DFT results

Sn$_5$Se$_4$ (010) in No. 14 (film 8.5 angstroms in thickness) was studied in r²SCAN (remark: doubtful: it includes the strain energy of another functional's geometry), where its surface energy equals 0.4 J/m2.

Within SOGGA, ZrCoGe (001) in No. 62 (film 3.6 angstroms in thickness) (remark: doubtful: it includes the strain energy of another functional's geometry) is found to have a surface energy of 2.5 J/m2.

The (100) surface of Ir8Cu in I4/mmm (4.0 Å film) was studied in PET-MAD-S 1.6 (machine-learned potential), where its surface energy equals 2.9 J/m2.

Within DFT-LDA, Mg$_5$Y (101) in No. 123 (film 10.0 angstroms in thickness) is found to have a surface energy of 1.0 J/m2.

Within SG4, ordered Hf$_{0.8}$Ti$_{0.2}$C (100) in No. 87 (film 7.2 angstroms in thickness) (remark: doubtful: it includes the strain energy of another functional's geometry) is found to have a surface energy of 2.7 J/m2.

The (10-10) surface of LaPdAg2In4 in R-3m (6.7 Å film) was studied in HSE (remark: doubtful: it includes the strain energy of another functional's geometry), where its surface energy equals 0.9 J/m2.

Within DFT-LDA, the (110) surface of Ta2Mo3 in P4/mmm (9.0 Å film) (remark: doubtful: it includes the strain energy of another functional's geometry) is found to have a surface energy of 3.3 J/m2.

Within r²SCAN, KBrF$_6$ (11$\bar{2}$0) in No. 166 (film 11.5 angstroms in thickness) is found to have a surface energy of 0.1 J/m2.

Within PET-OMAD-S (machine-learned potential), Cs$_2$Y$_2$S$_3$Te (11$\bar{2}$0) in No. 156 (film 6.2 angstroms in thickness) is found to have a surface energy of 0.5 J/m2.

The (10-10) surface of MgHfN2 in R-3m (3.7 Å film) was studied in HSE (remark: doubtful: it includes the strain energy of another functional's geometry), where its surface energy equals 2.2 J/m2.

Within r²SCAN, B$_2$PSb (11$\bar{2}$0) in No. 160 (film 6.9 angstroms in thickness) is found to have a surface energy of 1.2 J/m2.

Sr$_2$Ca$_2$SbBiO (100) in No. 107 (film 11.9 angstroms in thickness) was studied in vdW-DF3-opt2 (remark: doubtful: it includes the strain energy of another functional's geometry), where its surface energy equals 1.0 J/m2.

Within PET-OMAD-S (machine-learned potential), the (11-20) surface of ScZn2 in P6/mmm (6.4 Å film) is found to have a surface energy of 1.5 J/m2.

FePd$_3$Cu (100) in No. 63 (film 5.8 angstroms in thickness) was studied in HISS (remark: doubtful: it includes the strain energy of another functional's geometry), where its surface energy equals 1.4 J/m2.

Within r²SCAN, Y$_2$Ni$_6$B (111) in No. 225 (film 13.4 angstroms in thickness) is found to have a surface energy of 1.4 J/m2.

Within r²SCAN, SbPS$_4$ (110) in No. 20 (film 5.4 angstroms in thickness) is found to have a surface energy of 0.0 J/m2.

Within HISS, the (100) surface of Cs2HgSnTe4 in I-42m (4.5 Å film) (remark: doubtful: it includes the strain energy of another functional's geometry) is found to have a surface energy of 0.2 J/m2.

Within MACE-MPA-0 (machine-learned potential), Mg$_5$Au$_4$Ge (101) in No. 123 (film 9.5 angstroms in thickness) is found to have a surface energy of 0.9 J/m2.

Within PET-OMat-S (machine-learned potential), Sc$_3$ZnGa$_3$Ge$_2$ (10$\bar{1}$0) in No. 189 (film 17.6 angstroms in thickness) is found to have a surface energy of 0.9 J/m2.

TaPt$_2$ (001) in No. 62 (film 17.0 angstroms in thickness) was studied in SevenNet-0 (machine-learned potential), where its surface energy equals 1.5 J/m2.

EuCuOSe (100) in No. 129 (film 3.9 angstroms in thickness) was studied in PBEsol+SOC, where its surface energy equals 0.6 J/m2.

Within GGA-PBEsol, Ni$_2$CuSn$_4$ (10$\bar{1}$1) in No. 166 (film 10.7 angstroms in thickness) is found to have a surface energy of 1.0 J/m2.

Within r²SCAN, the (001) surface of Sr3Pt4Ge2 in C2/m (8.5 Å film) is found to have a surface energy of 0.8 J/m2.

Nb$_5$Sn (100) in No. 65 (film 4.6 angstroms in thickness) was studied in GGA-PBEsol, where its surface energy equals 2.1 J/m2.